Computed values

At the HISS+SOC level, Zr4PdAg (space group Cmmm) shows a mean atomic volume of 20.7 Å³/atom.
According to DFT (PBEsol), GaIn2N6Sc3 (space group P2/m, no. 10) (remark: doubtful) has a static dielectric constant ε_0 of 66.4.